Computed values

hexagonal perovskite barium vanadium sulfide, (11-20) facet, outermost layer S, subsurface BaVS / r2SCAN / surface relaxation Δz of the outer S atoms (relative to the slab center, outward positive) -0.08 Å
CsCl-type IrGa (Pm-3m), (100) surface, ending in half a plane of Ga over Ir / r2SCAN / surface relaxation Δz of the outer Ga atoms (relative to the slab center, outward positive) -0.24 Å
Ba3P6O6N8 (P-3), (11-21) surface, ending in N over P / r2SCAN / surface relaxation Δz of the outer N atoms (relative to the slab center, outward positive) 0.05 Å
monoclinic barium diselenide (BaSe2) (C2/c), (10-1) facet, outermost layer Se, subsurface Ba / r2SCAN+rVV10 / surface relaxation Δz of the outer Se atoms (relative to the slab center, outward positive) 0.06 Å
tetragonal MnPd4 (I4/m), (110) facet, outermost layer half a layer of Mn, subsurface Pd / r2SCAN / surface relaxation Δz of the outer Mn atoms (relative to the slab center, outward positive) -0.26 Å
cubic Y6In2N (Fm-3m), (110) facet, outermost layer half a layer of Y, subsurface half a layer of Y and Y2In2N / r2SCAN / surface relaxation Δz of the outer Y atoms (relative to the slab center, outward positive) -0.31 Å
monoclinic BiScS3 (P21/m), (001) facet, outermost layer S, subsurface Bi / r2SCAN+rVV10 / surface relaxation Δz of the outer S atoms (relative to the slab center, outward positive) -0.05 Å
Sc4AsSe4 (I4/m), (110) surface, ending in Se over Sc and Se / r2SCAN / surface relaxation Δz of the outer Se atoms (relative to the slab center, outward positive) 0.37 Å
monoclinic Ba19In9N9 (C2/m), (11-1) facet, outermost layer Ba, subsurface BaIn, Ba and In / r2SCAN+rVV10 / surface relaxation Δz of the outer Ba atoms (relative to the slab center, outward positive) 0.02 Å
PrPt (Cmcm), (110) surface, ending in Pr over Pt / r2SCAN / surface relaxation Δz of the outer Pr atoms (relative to the slab center, outward positive) -0.16 Å
BaNb5O8 (P4/m), (110) surface, ending in O (out of NbO2) over NbO (out of NbO2), NbO2 and BaNb / r2SCAN / surface relaxation Δz of the outer O atoms (relative to the slab center, outward positive) -0.06 Å
tetragonal Co3GaAl2 (P4/mmm), (100) facet, outermost layer half a layer of GaAl2, subsurface 3 Co / r2SCAN / surface relaxation Δz of the outer Ga atoms (relative to the slab center, outward positive) -0.17 Å / surface relaxation Δz of the outer Al atoms (relative to the slab center, outward positive) -0.16 Å
antiperovskite Ba3SnO, (110) facet, outermost layer half a layer of Ba, subsurface BaSnO / r2SCAN+rVV10 / surface relaxation Δz of the outer Ba atoms (relative to the slab center, outward positive) -0.40 Å
orthorhombic Ba(NO3)Cl (Pnma), (101) facet, outermost layer Cl, subsurface Ba / r2SCAN / surface relaxation Δz of the outer Cl atoms (relative to the slab center, outward positive) -0.22 Å
trigonal Li5In4 (P-3m1), (0001) facet, outermost layer Li, subsurface In / r2SCAN / surface relaxation Δz of the outer Li atoms (relative to the slab center, outward positive) -0.12 Å
orthorhombic SrCuScTe2S (Cmcm), (011) facet, outermost layer Cu, subsurface Te / r2SCAN / surface relaxation Δz of the outer Cu atoms (relative to the slab center, outward positive) -0.52 Å
orthorhombic YTaN2 (Pnma), (001) facet, outermost layer half a layer of N, subsurface Ta, Y, N, N, Y, Ta, 2 N and Ta / r2SCAN / surface relaxation Δz of the outer N atoms (relative to the slab center, outward positive) -0.34 Å
tetragonal Ba4Zr3S10 (I4/mmm), (001) facet, outermost layer S, subsurface Ba / r2SCAN+rVV10 / surface relaxation Δz of the outer S atoms (relative to the slab center, outward positive) 0.01 Å
La10S19 (P42/n), (001) surface, ending in 2 S over S / r2SCAN / surface relaxation Δz of the outer S atoms (relative to the slab center, outward positive) 0.01 Å
rock-salt lead telluride, (111) facet, outermost layer half a layer of Pb, subsurface Te / r2SCAN+rVV10 / surface relaxation Δz of the outer Pb atoms (relative to the slab center, outward positive) -0.42 Å
L10 CuAu (P4/mmm), (101) surface, ending in CuAu over CuAu / r2SCAN / surface relaxation Δz of the outer Au atoms (relative to the slab center, outward positive) 0.05 Å / surface relaxation Δz of the outer Cu atoms (relative to the slab center, outward positive) -0.07 Å
CeIr2Si (I41/amd), (001) surface, ending in Ir over Ce / r2SCAN / surface relaxation Δz of the outer Ir atoms (relative to the slab center, outward positive) -0.14 Å
hexagonal Mn3Ge (P63/mmc), (10-11) facet, outermost layer 2 Mn, subsurface MnGe / r2SCAN / surface relaxation Δz of the outer Mn atoms (relative to the slab center, outward positive) -0.03 Å
orthorhombic Ba3Ag4Bi4 (Immm), (001) facet, outermost layer half a layer of BaBi2, subsurface Ba / r2SCAN+rVV10 / surface relaxation Δz of the outer Ba atoms (relative to the slab center, outward positive) 0.11 Å / surface relaxation Δz of the outer Bi atoms (relative to the slab center, outward positive) -0.08 Å
orthorhombic zinc monoarsenide, (100) facet, outermost layer As, subsurface Zn / r2SCAN / surface relaxation Δz of the outer As atoms (relative to the slab center, outward positive) 0.27 Å
CaPdSn (Pnma), (001) surface, ending in Ca over Pd / r2SCAN / surface relaxation Δz of the outer Ca atoms (relative to the slab center, outward positive) -0.15 Å
monoclinic La4GeSb2Se (P2/m), (001) facet, outermost layer half a layer of GeSe, subsurface 2 La / r2SCAN+rVV10 / surface relaxation Δz of the outer Ge atoms (relative to the slab center, outward positive) -0.33 Å / surface relaxation Δz of the outer Se atoms (relative to the slab center, outward positive) -0.22 Å
tetragonal Sr8Bi4OF2 (I4/mmm), (103) facet, outermost layer half a layer of SrO, subsurface Sr / r2SCAN+rVV10 / surface relaxation Δz of the outer Sr atoms (relative to the slab center, outward positive) 0.06 Å / surface relaxation Δz of the outer O atoms (relative to the slab center, outward positive) -0.26 Å
rhombohedral ScIr3Si7 (R-3c), (0001) facet, outermost layer half a layer of Sc, subsurface 3 Si / r2SCAN / surface relaxation Δz of the outer Sc atoms (relative to the slab center, outward positive) -0.42 Å
Ca2Pd2Ag (Immm), (011) surface, ending in half a plane of Ag over Pd / r2SCAN / surface relaxation Δz of the outer Ag atoms (relative to the slab center, outward positive) -0.20 Å
trigonal CaAs2O6 (P-31m), (10-10) facet, outermost layer half a layer of CaO2, subsurface As / r2SCAN / surface relaxation Δz of the outer O atoms (relative to the slab center, outward positive) 0.00 Å / surface relaxation Δz of the outer Ca atoms (relative to the slab center, outward positive) -0.13 Å
Ba2VO4 (P21/c), (010) surface, ending in half a plane of Ba2O2 over Ba / r2SCAN+U (remark: The ionisation energy lies outside the usual range, so it may be wrong) / surface relaxation Δz of the outer Ba atoms (relative to the slab center, outward positive) -0.17 Å / surface relaxation Δz of the outer O atoms (relative to the slab center, outward positive) -0.32 Å